Computed values

a shorted capacitor of polar (Pca21) Hf0.5Zr0.5O2 (111) between Ru(0001) electrodes, 6 cation planes thick, ordered alloy, hcp Ru strained to fit the film, abrupt single-domain model, polarization counted from cubic fluorite, polarized from bottom to top, with one O vacancy just above cation plane 1 from the bottom (by its place in the cubic fluorite), on a site that is fourfold in the bulk, one per 45 Å², neutral cell, planes counted from the interface that the polarization points away from by r2SCAN+rVV10 (remark: not checked against measurements) -> band shift due to the defect at cation plane 1, relative to EF 0.22 eV, band shift due to the defect at cation plane 2, relative to EF -0.23 eV, band shift due to the defect at cation plane 3, relative to EF -0.17 eV, band shift due to the defect at cation plane 4, relative to EF -0.09 eV, band shift due to the defect at cation plane 5, relative to EF -0.05 eV, band shift due to the defect at cation plane 6, relative to EF -0.01 eV
gaseous WH5⁺, triplet, rearranged, cation of: tungsten pentahydride by B2GP-PLYP-D3(BJ)//ωB97X-D3(BJ) -> E(singlet) − E(triplet) 0.16 eV
amorphous TiO2 surface with an OH density of 4.1 nm⁻², reaction [C5H7O2]* + Hf(NMe2)4 → NMe2* + [C5H7O2]Hf(NMe2)3* (Hf(NMe2)4 = tetrakis(dimethylamido)hafnium) at a full inhibitor layer of acetylacetone (enol) (bound by Hacac + OH* → C5H7O2* + H2O; 2.0 per nm²), less one molecule per cell,, surface cell area 1.46 nm² by optB88-vdW//r2SCAN+rVV10 (remark: not checked against measurements; one patch of a glass that a learned potential made) -> final-state energy with products adsorbed, relative to reactants at infinite separation -1.52 eV
InGaZnO4 in the amorphous state, Zn atom (bonded to 4 O; 2.56 Å from the defect) at interstitial H (charge -1; as H on metal; nearest metals Zn at 1.7 Å, In at 1.9 Å, Zn at 2.6 Å, Zn at 3.4 Å and Ga at 3.4 Å) by r2SCAN meta-GGA (remark: such values missed their lab check; a learned potential made the glass; usually not the lowest form at this charge) -> C_Q(⁶⁷Zn) -19.5 MHz, EFG tensor asymmetry 0.82
GaAs, nearest-neighbor H_{i}–C_{As} pair, charge 0, C3v symmetry, local vibrational mode: the highest of 4, mainly a stretch of C-H by r2SCAN meta-GGA -> harmonic frequency 2798 cm⁻¹, harmonic vibrational frequency (64-site supercell, single k-point) 2832 cm⁻¹, harmonic vibrational frequency of the deuterated defect (H → D) 2051 cm⁻¹, harmonic frequency with ¹³C substituted for ¹²C at the defect C atom 2790 cm⁻¹
In-Ga-Zn oxide (amorphous, 2:1:1 metal atomic ratio), O atom (neighbours In at 2.09 Å (which has 5 O), In at 2.12 Å (4 O), In at 2.18 Å (6 O), In at 2.53 Å (6 O); 2.87 Å from the defect) at interstitial H (charge -1; as H on metal; nearest metals In at 1.7 Å, Zn at 2.3 Å, Ga at 3.0 Å, In at 3.4 Å and In at 3.4 Å) by HSE06 ΔSCF on r2SCAN geometries (remark: not checked against measurements; a learned potential made the glass; usually not the lowest form at this charge; without the cell's charged background, about 0.2 eV higher per unit of positive charge) -> O 1s BE shift vs. mean O BE of the defect-free film -0.82 eV
gaseous GeMe2F2, name: difluorodimethylgermane by PBE0-D3(BJ)//ωB97X-D3(BJ) (remark: not checked against measurements; the ion is at best metastable; a dipole-bound anion wouldn't show in this basis) -> adiabatic electron affinity EA_ad -0.21 eV
ZrO2 (polar orthorhombic Pca2₁) doped with Ba on 6.25% of the cation sublattice and charge-balanced by vacancies on 3.12% of O sites, relaxed lattice parameters and positions (zero stress), one Zr30Ba2O62 SQS, no configurational averaging by DFT (PBEsol) -> mean static dielectric constant at fixed strain 27.4, clamped static relative permittivity along a (long axis) 24.3, κ along b (static, fixed strain) 27.7, κ along the polar axis c (static, fixed strain) 30.3
In-Ga-Zn oxide (amorphous, 1:2:1 metal atomic ratio), O atom (bonded to 2 In and 1 Ga; 2.78 Å from the defect) at an O vacancy holding one H (charge +1; as H on metal; the missing O was bonded to 1 In, 2 Ga and 1 Zn; nearest metals Ga at 1.8 Å, In at 2.0 Å, Ga at 2.5 Å, Zn at 2.6 Å and Ga at 3.7 Å) by r2SCAN meta-GGA (remark: such values missed their lab check; a learned potential made the glass) -> ¹⁷O quadrupole coupling constant (C_Q) 4.81 MHz, EFG tensor asymmetry 0.33
H3PO4-assisted hydrolysis of the Si–N bond in the SiCN cluster model Si(NH2)3-NHSi(CH3)3 in aqueous solution, 1 M etchant, 3 more waters treated explicitly, associative channel by LC-ωPBE-D3(BJ)/SMD//B3LYP-D4 (remark: this method missed its lab check) -> ΔG (separated reactants → TS4, Si–O bond forms, T = 25 °C) -31.4 kJ/mol, free energy ΔG of the fourth reaction intermediate referenced to infinitely separated reactants (adduct, 25 °C) -68.1 kJ/mol, ΔG of the fifth intermediate (adduct) vs. separated reactants at 25 °C -85.3 kJ/mol, Gibbs energy of the sixth transition state relative to the separated reactants (H transfer, 25 °C) -85.4 kJ/mol, Gibbs free energy of intermediate 6 (adduct) relative to the separated reactants at 25 °C -112.8 kJ/mol, Gibbs energy of the seventh transition state relative to the separated reactants (Si-N breaks, 25 °C) -54.4 kJ/mol
substitutional Cl at the O site in a-InGaZnO with In:Ga:Zn = 2:1:2, oxygen site, original nearest neighbors: Ga 1.80 Å, Zn 1.96 Å, In 2.10 Å by HISS (remark: a learned potential made the glass; not checked against measurements; one site in one model) -> transition level ε(+/−) measured down from the CBM -1.66 eV
sixth transition state in the aqueous cleavage of the Si-N bond of SiF3-N(SiH3)2 (a cluster model of silicon nitride) by H2PO4⁻, 3 further explicit waters, etchant at 1 mol/L, associative path; at this point: Si-N breaks by B3LYP-D4/C-PCM -> Si(central)–N(leaving) bond length 2.984 Å, imaginary frequency magnitude 47 cm⁻¹
Pca2_1 ZrO2:(Al,Gd) with 6.25% Al and 6.25% Gd on the cation sublattice and 3.12% charge-compensating V_O on the O sublattice, relaxed lattice parameters and positions (zero stress), one Zr28Al2Gd2O62 SQS, no configurational averaging by r2SCAN+rVV10 (remark: a more distorted form of the stress-free polar phase is lower) -> average Z*_Born(Al) 3.29 e, average Z*_Born(Zr) 5.29 e, average Z*_Born(Gd) 4.05 e, average Z*_Born(O) -2.63 e
P substituting for Ti at the coincidence interface of C54 TiSi2(001) with Si-terminated 3C-SiC(111), substituting on the most compressed Ti site, one solute atom per 0.59 nm², matched at 3:7 surface cells, rotated by 10.7°, SiC strained by 1.6% and 1%, with a the shortest axis and c the longest by r2SCAN meta-GGA (remark: not checked against measurements; an idealized interface, with no sites tried inside the SiC; the two sides sheared, so it depends on the coverage) -> solute binding energy relative to a substitutional site in bulk TiSi2, negative if bound -1.28 eV
tBuCOOH adsorbed on bare Ru(0001), molecular adsorbate, areal density 0.99 nm⁻² by rev-vdW-DF2 (remark: the same calculation in r2SCAN+rVV10 missed its lab check) -> adsorption energy (negative if bound) -1.07 eV
gas-phase reaction HfF4(AsH3) → HfF4 + AsH3 by a collision-limit estimate on PBE0-D3(BJ) (remark: not checked against measurements; at the collision or kT/h limit) -> log10 k∞ (s⁻¹), upper bound, 200 °C 13.0